Computed values

DD-PBE0 on HSE06 geometries run on monoclinic HfO2 in P21/c, C on O's site next to S on O's site, charge -1, spin 1/2, on the O site with 4 Hf at a mean 2.20 Å and the O site with 3 Hf at a mean 2.08 Å, about C1 symmetry, nucleus: O with 3 Hf at 2.02 to 2.18 Å, 4.25 Å from the atom with the most spin (remark: this charge is never the stable one) finished: isotropic ¹⁷O hyperfine coupling a = -5.41 MHz, axial ¹⁷O hyperfine coupling b (A∥ = a + 2b) = -1.92 MHz, quadrupole coupling eQVzz/h of ¹⁷O = 0.64 MHz, net spin on the atom (in its Voronoi cell) = 0.011 electrons